Simulation summary

Crystal	Space group	System	Functional	Result
Ag₄Au₂Pt	Cmmm, No. 65	on the lattice of PtAu2Cu4	PBEsol	mean nearest-neighbor separation 2.592 Å; mean radius of the first coordination shell around the silver site 2.663 Å
AgGa₂LiSe₈Sn₂	Imm2, No. 44	on the lattice of LiAgAl2Sn2Se8	HSE06	mean nearest-neighbor separation 2.572 Å; ⟨d_NN⟩ (Ga site, 6-fold coordination) 2.604 Å
corundum-type indium sulfide	-	+1.8% shear strain between [11-20] and [1-100]	HSE06	mean nearest-neighbor separation 2.553 Å; shortest S–neighbor distance in the first coordination shell 2.547 Å; longest S bond length in the first coordination shell 2.725 Å
C₃Si₂	R3m, No. 160	at 4 GPa	r2SCAN+rVV10	mean nearest-neighbor separation 1.720 Å; shortest C–neighbor distance in the first coordination shell 1.537 Å; longest C bond length in the first coordination shell 1.884 Å